1. amorphous SiO2 with a surface OH density of 4.1 nm⁻², band of the wag of CH2 bonded to C and N (mixed with the umbrella of CH3 bonded to C; 3 modes per cell) at the reacting site after the step O-H* + Hf(NEtMe)4 → O-Hf(NEtMe)3* + HNEtMe, simulation cell of 1.5 nm²: r2SCAN+rVV10 (remark: such values missed their lab check in r2SCAN+rVV10; one small patch, and a learned potential made the glass; the product may have lower forms) ω_harm (lowest mode of the band) 1362 cm⁻¹, maximum harmonic wavenumber among the band's modes 1378 cm⁻¹
2. (2×1) reconstruction of clean Si(001), band of the bend of SiH bonded to C and two Si (mixed with the skeletal bend at C bonded to four Si; antisymmetric Si-C stretch of C bonded to four Si; the lower in wavenumber of 2 such; 2 modes per cell) at the reacting site after the step SiH2Cl2(g) → SiHCl2* + H* (at the two atoms of one dimer (bare Si and bare C)), simulation cell of 2.4 nm²: r2SCAN+rVV10 (remark: the product may have lower forms; less sure, as it couples to atoms that were held) ω_harm (lowest mode of the band) 601 cm⁻¹, maximum harmonic wavenumber among the band's modes 633 cm⁻¹